HSE12s gives In_{Sn} in cubic Rh7Sn (Fm-3m, no. 225) (substitution level 1/4) a N(E) within ~0.4 eV of EF of 0.715 states/eV per atom.
DFT-PBEsol gives a (110)-oriented surface of tetragonal NbMoCr2C2 (P4mm, no. 99) (4.3-Å-thick slab) a γ_surf of 2.2 J m⁻².
DFT-HSE06 predicts that neutral V_{In} (next to 3 As and 1 S) in monoclinic In5As3S3 (Pm, no. 6) (33-atom simulation cell) (remark: doubtful) has a total spin moment ms of the cell of 0.500 Bohr magnetons and a maximum local spin moment of 0.169 Bohr magnetons.
revTPSS gives Sr2MgSb2 (Cmc21) a hole eff. mass (directional harmonic avg.) of 0.526 mₑ.
DFT-PBEsol predicts that monoclinic Sr4Cu4Si7Ge (Cm, no. 8) has an enthalpy of formation of -0.4 eV atom⁻¹.
AM05 gives tetragonal Fe5PtPd2Ni2 (P4mm, no. 99) a N(E) within ~0.4 eV of EF of 0.835 states/eV per atom, an electron spin polarization in an energy window around EF of -52.34 % and a maximum local spin moment of 2.854 Bohr magnetons.
DFT-HSE06 gives Zr substituting for Y (18-fold site) in Y2Pd5Cu5 (Pmmm) (1 in 4) (remark: doubtful: it includes the strain energy of another functional's geometry) a ΔE_sub of 1.6 eV.
DFT-r2SCAN predicts that a (001)-oriented surface of monoclinic TiVO4 (C2/m, no. 12) (18.5-Å-thick slab) has a CBM depth below vacuum of 5.9 eV.
DFT-r2SCAN gives monoclinic Ga5AsNSb3 (Cm, no. 8) an enthalpy of formation of -0.1 eV atom⁻¹.
PBEsol+SOC gives a (10-10)-oriented surface of trigonal V4Au2CN (P-3m1, no. 164) (5.0-Å-thick slab) (remark: doubtful: it includes the strain energy of another functional's geometry) a γ_surf of 2.7 J m⁻².
TPSS predicts that a (010)-oriented surface of monoclinic SrCO3 (P2_1/m, no. 11) (10.1-Å-thick slab) (remark: doubtful: it includes the strain energy of another functional's geometry) has a γ_surf of 0.6 J m⁻².
DFT-r2SCAN predicts that Li_{Cu} (site 1 of 3) in orthorhombic Ca4Cu3Al (Pmm2, no. 25) (substitution level 1/12) has a ΔE_sub of 0.4 eV.
DFT-r2SCAN gives neutral Ag_{Pd} (next to 2 Ag and 10 Pd) in cubic Pd7Ag (Fm-3m, no. 225) (32-atom simulation cell) a N(E) within ~0.4 eV of EF of 1.267 states/eV per atom.
DFT (LDA) predicts that Sn substituting for Mg (site 2 of 3) in Mg7In (P-6m2) (1.59% Sn) has a N(E) within ~0.4 eV of EF of 0.423 states/eV per atom.
DFT (LDA) gives orthorhombic V3Ag2 (Fmmm, no. 69) a N(E) within ~0.4 eV of EF of 0.845 states/eV per atom.
DFT-r2SCAN gives Ga_{Zn} in tetragonal La2ZnN2 (I4/mmm, no. 139) (substitution level 1/5) a N(E) within ~0.4 eV of EF of 0.243 states/eV per atom.